Simulation summary

crystal	case	functional	remark	log10 k (Eyring, per bond, k in s⁻¹, 80 °C, pure water)	log10 k (Eyring, per bond, k in s⁻¹, 160 °C, pure water)
reaction of water with SiH₂(SiH₃)-F (a cluster model for silicon previously etched with a halogen) that breaks the Si-F bond in aqueous solution	3 further explicit waters, in pure water, associative path	r²SCAN-D4/SMD//B3LYP-D4	this method missed its lab check; the change with temperature is unreliable	3.6	3.8